First-principles data

binary-encounter-Bethe (BEB) theory on Hartree-Fock orbitals with an ωB97M-V threshold gives gaseous RuF (name: ruthenium monofluoride) (remark: not checked against measurements; its ionization threshold is unsure; Hartree-Fock's electronic state may differ from DFT's) a total electron ionization cross section at 10 eV of 0.189 Å², a total electron ionization cross section at 12 eV of 0.589 Å², a total electron ionization cross section at 15 eV of 1.44 Å², a total electron ionization cross section at 20 eV of 2.94 Å², a total electron ionization cross section at 30 eV of 4.88 Å² and a total electron ionization cross section at 50 eV of 6.50 Å².

HSE06 gives a hydrogen interstitial complexed with a fluorine interstitial ($\mathrm{H_{i}}$–$\mathrm{F_{i}}$) in monoclinic hafnium oxide in No. 14 (charge +1, spin 1/2, about C1 symmetry, nucleus: Hf with 7 O at 2.05 to 2.24 Å, 3.06 Å from the atom with the most spin) (remark: the isotropic part lacks core polarization) a ¹⁷⁷Hf HFC principal value A$_{ii}$ (lowest in magnitude) of -6.06 MHz, an intermediate-magnitude principal value of the ¹⁷⁷Hf hyperfine tensor of -6.38 MHz and a ¹⁷⁷Hf A-tensor eigenvalue of largest magnitude of -6.80 MHz.

LAK on r2SCAN geometries predicts that an O atom (neighbours Ga at 1.90 Å (which has 4 O), In at 2.11 Å (4 O), In at 2.17 Å (5 O); 2.47 Å from the defect) at an O vacancy (charge +1; the missing O was bonded to 3 In and 1 Zn; nearest metals In at 2.1 Å, Zn at 2.2 Å, In at 2.2 Å, In at 2.6 Å and Ga at 3.3 Å) in a-In–Ga–Zn–O with cation ratio In:Ga:Zn = 2:1:1 (remark: not checked against measurements; a learned potential made the glass; it may ionize in a larger cell; this form is never the stable one in HSE06) has a one-third of the trace of the ¹⁷O hyperfine tensor of -90.0 MHz, a smallest-magnitude principal value of the ¹⁷O hyperfine tensor of -84.0 MHz, a principal ¹⁷O HFCC (middle in magnitude) of -85.0 MHz and a largest-magnitude principal value of the ¹⁷O hyperfine tensor of -101 MHz.

RPBE predicts that cobalt at a substitutional site ($\mathrm{Co_{Ru}}$) in hcp ruthenium in No. 194 has a solute local moment of 0.0 Bohr magnetons and a total magnetization change on defect formation of 0.0 Bohr magnetons.

LAK on r2SCAN geometries predicts that a Zn atom (bonded to 4 O; 3.38 Å from the defect) at an O vacancy holding one H (charge -1; as H on metal; the missing O was bonded to 1 In, 2 Ga and 1 Zn; nearest metals Ga at 1.9 Å, Ga at 2.2 Å, In at 2.3 Å, Ga at 2.9 Å and Zn at 3.0 Å) in amorphous InGaZnO4 of low density (4.75 g/cm³) (remark: such values missed their lab check; a learned potential made the glass; metals trap two of the electrons, and in HSE06 such forms are almost never as stable as charge +1) has a zinc-67 quadrupolar coupling C_Q of 18.5 MHz.

r2SCAN+rVV10 gives the reaction Mo(CO)5* + H2 → Mo(CO)4(H2)* + CO on Cu2O(100) with 5.6 bridging OH per nm² (a model of copper's native oxide), carrying the product of Mo(CO)6 → Mo(CO)5* + CO (1.43 nm² of surface per supercell) an interatomic distance across the newly formed Mo–H bond in the relaxed product of 2.03 angstrom.

harmonic transition-state theory on RPBE//rev-vdW-DF2 predicts that the surface reaction Me-amd(ads) + CH$_{3}$CH$_{2}$OH(ads) → HMe-amd(ads) + CH$_{3}$CH$_{2}$O(ads) on Cu(111) (HMe-amd: N,N'-dimethylacetamidine, Me-amd: N,N'-dimethylacetamidinate) has a log10 of the forward rate constant in s⁻¹ at 200 °C, per site at unit coverages of 8.3, a log10 of the forward rate constant in s⁻¹ at 300 °C, per site at unit coverages of 8.7, a log10 of the forward rate constant in s⁻¹ at 400 °C, per site at unit coverages of 9.1 and a lg(k$_{rev}$/s⁻¹) at 300 °C, site-normalised, unit coverages of 8.9.

harmonic transition-state theory on optB88-vdW//rev-vdW-DF2 gives 1,3-cyclohexadiene dissociation (C6H8* → cyclo-CH$_{2}$CHCHCHCHCH* + H*) on Mo(111) (chd: 1,3-cyclohexadiene) (remark: the same calculation in rev-vdW-DF2 missed its lab check on barriers) a log10 k$_{f}$(200 °C) in s⁻¹ of 10.8, a log10 k$_{f}$(300 °C) in s⁻¹ of 11.2, a log10 k$_{f}$(400 °C) in s⁻¹ of 11.5, a lg(k$_{rev}$/s⁻¹) at 300 °C, site-normalised, unit coverages of 7.8 and a common logarithm of the reaction probability per molecule striking the surface from the gas at 300 °C of 0.0.

PBEsol predicts that polar orthorhombic (space group No. 29, Pca2_1) Hf$_{0.5}$Zr$_{0.5}$O$_{2}$ containing Nb on 12.5% of cation sites and compensating cation-site vacancies on 3.12% of cation sites (0 GPa, Zr$_{14}$Hf$_{13}$Nb$_{4}$O$_{64}$ quasirandom supercell, single configuration) (remark: not checked against measurements) has a direction-averaged optical permittivity of 5.51.

HSE06 predicts that wz-AlN with a cation-site Sc concentration of 29.2% (0 GPa, Al$_{34}$Sc$_{14}$N$_{48}$ quasirandom supercell, single configuration) (remark: this method missed its lab check) has a calculated band gap (counting any defect levels) of 4.67 eV.

RPBE//r2SCAN+rVV10 gives the etch step (*O)3Ti(OH) + HF(g) → (*O)3TiF + H2O(g) (HF replacing OH; Ti in place of the reacting Si atom) on low-cristobalite SiO$_{2}$(101) carrying 4.9 single silanol (≡Si–OH) sites per nm² (simulation box with 1.63 nm² in-plane area) (remark: not checked against measurements; a lower adsorbed state, with the proton already passed, may exist) an initial-state adsorption energy E$_{ad}$ (negative for binding) of -0.39 eV.

r2SCAN gives lithium niobate in No. 161 (LiNbO$_{3}$-type, uniaxial compression along [0001], other stress components relaxed) a frequency of the softest non-translational phonon mode in a small supercell under 14% compressive strain (negative values denote imaginary modes) of 3.94 THz and a frequency of the softest non-translational phonon mode in a small supercell under 16% compressive strain (negative values denote imaginary modes) of 3.98 THz.

CCSD(T)//PBE0-D3(BJ) gives the gas-phase reaction [Ga(NEtMe)]2 → 2 Ga(NEtMe) (remark: not checked against measurements) a dissociation enthalpy (T = 298 K) of 92.6 kJ mol⁻¹.

binary-encounter-Bethe (BEB) theory on Hartree-Fock orbitals with an ωB97M-V threshold gives gaseous RuI2(CO) (name: carbonyldiiodoruthenium) (remark: not checked against measurements; Hartree-Fock's electronic state may differ from DFT's) a total electron ionization cross section at 70 eV of 16.7 Å², a total electron ionization cross section at 100 eV of 15.8 Å², a total electron ionization cross section at 200 eV of 12.2 Å², a total electron ionization cross section at 500 eV of 7.07 Å² and a total electron ionization cross section at 1000 eV of 4.27 Å².

DD-RSH-CAM predicts that a rhodium-on-aluminum substitution ($\mathrm{Rh_{Al}}$) in zinc-blende aluminum arsenide in No. 216 (remark: less sure for a partly filled d or f shell) has a (0/+) donor level above the valence band of 0.60 eV, a donor ionization energy (0/+) of 1.64 eV, an acceptor ionization energy (-/0) of 1.12 eV and a (-/0) acceptor level below the conduction band of 1.11 eV.

r2SCAN + Landauer transport gives a CsCl-type RuAl bicrystal with Ta-for-Ru substitution at its Σ5 (310)[001] symmetric tilt boundary (number of solute atoms per unit GB area = 1.18 nm⁻²) (remark: this method missed its lab check on pure metals' clean boundaries; may not be converged) a solute-induced increase in specific grain boundary resistance of 0.090 fΩ m², an ASR (area-specific resistance) of 2.48 fΩ m², a mean electron reflection probability of 76.4 % and a Landauer G/A of 0.3080 ×10¹⁵ S/m².

r2SCAN ΔSCF on r2SCAN+rVV10 geometries gives a C atom (in C11H21O2; bonded to 2 C and O) of reacted 2,2,6,6-tetramethyl-3,5-heptanedione (enol) (turned into C11H21O2 (with H from the slab, on Si)) on Si(100)-(2×1), with one H on each dimer atom (coverage 0.42 per nm²) (remark: not checked against measurements; other products may be lower) a core-level C 1s binding-energy shift (relative to C bonded to O and 2 C in gaseous Hthd, 1.32, 1.37 and 1.51 Å from its heavy neighbours) of -1.75 eV, an initial-state part of the C 1s shift (relative to C bonded to O and 2 C in gaseous Hthd, 1.32, 1.37 and 1.51 Å from its heavy neighbours) of -0.67 eV and a final-state (screening) part of the C 1s shift (relative to C bonded to O and 2 C in gaseous Hthd, 1.32, 1.37 and 1.51 Å from its heavy neighbours) of -1.08 eV.

transition-state theory on HSE06-D3(BJ)//r2SCAN+rVV10 predicts that the reaction SiH3CH3(g) → SiH3* + CH3* (dissociative adsorption; SiH3 goes to the Ge atom and CH3 to the Si atom) at neighbouring atoms of two dimers in one row (bare Si and bare Ge) on otherwise H-covered Si(001)-2×1 (2.36 nm² cell) (remark: r2SCAN+rVV10 missed its lab check on barriers) has a log10 k (s⁻¹) for barrier crossing from the adsorbed state, 800 °C of 7.2 and a log10 k (s⁻¹) for barrier crossing from the adsorbed state, 1000 °C of 8.0.

HSE06 on r2SCAN+rVV10 geometries predicts that Y:HfO$_{2}$, monoclinic P21/c, with Y on 6.25% of cation sites, compensating V_O on 1.56% and uncompensated V_O on 1.56% of O sites (0 GPa, Hf$_{30}$Y$_{2}$O$_{62}$ quasirandom supercell, single configuration) (remark: not checked against measurements) has a relative energy (polar Pca2_1 phase = 0) of -53.2 meV per formula unit.

transition-state theory on rev-vdW-DF2//r2SCAN+rVV10 (no better than guessing on published processes) gives the initial uptake of bis(cyclopentadienyl)ruthenium after the inhibitor butanethiol (100 Pa; a full layer wherever it stays) on bare TiN(100) versus amorphous SiO2 with 4.1 OH per nm² (precursor at 10 Pa) (remark: this method missed its lab check on sticking probabilities; first steps on ideal surfaces, not a film's selectivity; one patch of a glass that a learned potential made; the slab has a lower form; this approach missed its lab check on selectivity; uptake on TiN(100) is rough) a log10(rate on TiN(100) / rate on SiO$_{2}$) at 150 °C of -52.5, a log10(rate on TiN(100) / rate on SiO$_{2}$) at 250 °C of -43.3 and a log10(rate on TiN(100) / rate on SiO$_{2}$) at 350 °C of -36.9.

transition-state theory on rev-vdW-DF2//r2SCAN+rVV10 predicts that the reaction [C5H7O2]* + MoCl5 → Cl* + [C5H7O2]MoCl4* at a full inhibitor layer of acetylacetone (enol) (bound by Hacac + OH* → C5H7O2* + H2O; 3.1 per nm²), less one molecule per cell, on amorphous Ta$_{2}$O$_{5}$ surface bearing 4.7 OH groups per nm² (1.27 nm² supercell, gas pressure 10 Pa) (remark: not checked against measurements; in the adsorbed product the ligand only bridges to the surface; one patch of a glass that a learned potential made; the product can fall back, so it assumes a further step that takes 1 s; the slab has a lower form; with estimated vibrations) has a log10(r$_{net}$ / s⁻¹) per site at 250 °C, competing reactions neglected of -6.9, a log10(r$_{net}$ / s⁻¹) per site at 400 °C, competing reactions neglected of -8.3 and a log10(r$_{net}$ / s⁻¹) per site at 550 °C, competing reactions neglected of -9.1.

r2SCAN on HSE06 geometries gives a missing nitrogen atom complexed with a carbon-on-nitrogen substitution ($\mathrm{v_{N}}$–$\mathrm{C_{N}}$) in 2H-aluminum nitride (charge +1, spin 1/2, about Cs symmetry, nucleus: Al with 4 N at 1.87 to 1.91 Å, 2.98 Å from the atom with the most spin, mean of 2 alike) (remark: the sign means little, as η is near 1) a quadrupole coupling constant C$_{Q}$(²⁷Al) of -2.96 MHz.

r2SCAN+rVV10 predicts that P21/c-phase ZrO$_{2}$ with an uncompensated oxygen-vacancy concentration of 3.12% of oxygen sites (Zr$_{32}$O$_{62}$ supercell in its lowest-energy orientation, clamped to the -2% biaxially strained (001) plane of the polar phase) has an average Z*$_{Born}$(Zr) of 5.22 e and an average Z*$_{Born}$(O) of -2.70 e.

r2SCAN-D4//ωB97X-D3(BJ) gives the dissociative attachment process e + MoOClBr → Br + MoOCl⁻ in the gas phase (remark: not checked against measurements; a ground state's spin is unsure) a thermochemical threshold at 0 K of 2.60 eV.

r2SCAN+rVV10 with HSE06 band edges predicts that a fluorine interstitial ($\mathrm{F_{i}}$) in ordered In$_{0.75}$Al$_{0.25}$As in No. 215 (chemically ordered alloy) (remark: a lower state may be missing; spin-orbit coupling matters here, and is left out; a charge may not be stable) has a (-/+) transition level above the valence band of 0.08 eV and a (-/+) transition level below the conduction band of 0.96 eV.

rev-vdW-DF2 on r2SCAN+rVV10 geometries predicts that the reaction Si-O + HF → Si-F + H-O of one molecule with one Si-O bond in organosilicate glass (SiCOH) with one methyl group to three Si (modelled as Si30C10O55H30) (at one 1.64 Å bond picked for a low transition state, with the attacked Si bonded to 3 O and 1 C, and the leaving O to 2 Si at an angle of 124° to the bond) (remark: barely checked against measurements; the glass is a bond-switching model; probably about 0.2 eV too low, to judge by coupled cluster on molecules) has a transition-state energy relative to the gas-phase molecule and pristine glass of 0.57 eV and an E$_{TS}$ − E(lowest state of the molecule beside the bond) of 0.94 eV.

transition-state theory on r2SCAN+rVV10 predicts that the reaction [C2H3O2]* + Hf(NMe2)4 → NMe2* + [C2H3O2]Hf(NMe2)3 (Hf(NMe2)4 = tetrakis(dimethylamido)hafnium) at a full inhibitor layer of acetic acid (bound by AcOH + NH2* → C2H3O2* + NH3; 4.3 per nm²) on amorphous Si3N4 with 4.3 NH2 and 4.3 NH per nm² (1.16 nm² cell, gas at 10 Pa) (remark: not checked against measurements; an unconfirmed saddle; its edge-sharing tetrahedra may be unusually reactive; one patch of a glass that a learned potential made; the slab has a lower form; with estimated vibrations) has a log10(r$_{net}$ / s⁻¹) per site at 150 °C, competing reactions neglected of -16.7, a log10(r$_{net}$ / s⁻¹) per site at 250 °C, competing reactions neglected of -14.7 and a log10(r$_{net}$ / s⁻¹) per site at 350 °C, competing reactions neglected of -13.3.

harmonic transition-state theory on RPBE//rev-vdW-DF2 predicts that SiCl_ads → Cl_ads + Si_ads on the (0001) surface of cobalt has a log10 k$_{f}$(200 °C) in s⁻¹ of 4.7, a log10 k$_{f}$(300 °C) in s⁻¹ of 6.1, a log10 k$_{f}$(400 °C) in s⁻¹ of 7.1 and a lg(k$_{rev}$/s⁻¹) at 300 °C, site-normalised, unit coverages of 9.2.

rev-vdW-DF2 predicts that an ordered monolayer of the sulfonic acid C8H18O3S (R-SO3H → RSO3* + H*, R = octyl, H* on a surface anion) on clean (-111) surface of monoclinic ZrO$_{2}$ (1-molecule cell, 2.25 molecules/nm²) (remark: not checked against measurements) has an average reaction energy per adsorbate (uncoated surface and gas as reference, negative = favourable) of -3.52 eV and a reaction energy per unit area relative to the uncoated surface and gas-phase molecules (negative = favorable) of -7.9 eV/nm².

PBEsol + transition-state theory with r2SCAN vibrations predicts that a surface Ta vacancy on Si/Ta-terminated Ta$_{2}$Si(101) (CuAl$_{2}$ structure) (lowest-energy termination, no surface reconstruction) (remark: the same calculation in r2SCAN missed its lab check on pure metals' adatoms; this ideal face wouldn't be stable in equilibrium) has a log10 of the single-defect diffusivity in the [-1-11] direction in cm² s⁻¹ at 300 °C of -24.0, a log10 of the surface mass-transport diffusivity δD (cm³/s) at 100 °C along [-1-11], stoichiometric crystal of -47.8, a log10 of the surface mass-transport diffusivity δD (cm³/s) at 300 °C along [-1-11], stoichiometric crystal of -34.9 and a log10 of the surface mass-transport diffusivity δD (cm³/s) at 400 °C along [-1-11], stoichiometric crystal of -31.3.

RPBE//rev-vdW-DF2 predicts that the surface reaction Al(N(CH$_{3}$)$_{2}$)_ad → Al_ad + N(CH$_{3}$)$_{2}$_ad on the (110) facet of W (remark: this method puts whole depositions too far uphill) has a reaction energy relative to isolated adsorbed species, without coadsorbate interactions of -0.03 eV.

RPBE predicts that the Si adatom on Si/Ti-terminated Mn5Si3-type Ti5Si3(10-11) (ideal cut, lowest-energy termination) (remark: the same calculation in r2SCAN missed its lab check on pure metals' adatoms; a lower path may exist; uses lower magnetic states in which it wasn't relaxed) has a migration barrier along [010] of 1.17 eV, an E$_{a}$ of diffusion ∥ [010], formation energy included, stoichiometric crystal at 300 °C of 1.92 eV, a diffusion barrier along [010] measured from the lowest-energy metastable state on the pathway of 0.95 eV, a barrier height for migration crosswise to [010] of 1.26 eV and an activation energy for diffusion perpendicular to [010] (formation + migration), stoichiometric crystal at 300 °C of 2.01 eV.